DFT results

Al3HfTi5 [P63/mcm, #193] / r²SCAN / elastic constant (C11) 221 GPa / elastic constant (C12) 97.0 GPa / elastic constant (C13) 42.2 GPa / elastic constant (C33) 216 GPa / elastic constant (C44) 74.0 GPa